compound; space group; method; formation energy [eV per atom]
Bi1 Ca1 Cl1 O2; P21/m, no. 11; DFT-LDA; -2.18